DFT results

| Crystal | Space group | Case | Theory | Result |
|---|---|---|---|---|
| ordered Hf0.25Zr0.25Ti0.5Si | Pm | - | GGA-PBEsol | lattice constant a 5.121 Å; lattice constant b 3.694 Å; lattice constant c 6.668 Å; density 6.291 g/cm³; mean distance to the nearest neighbour 2.519 Å; β of the conventional cell 90.12 ° |
| Cs2AgSbBr6 double perovskite | Fm-3m | (001) plane strained biaxially by -3% | HSE06@PBE | theoretical smallest direct gap 2.643 eV |
| ordered InAl0.5Ga0.5S3 | P1 | - | GGA-PBEsol | lattice constant a 6.669 Å; lattice constant b 6.681 Å; lattice constant c 7.191 Å; density 3.625 g/cm³; mean distance to the nearest neighbour 2.278 Å |
| AlHf2TaO8 | I-4 | - | GGA-PBEsol | formation energy -3.31 eV/atom |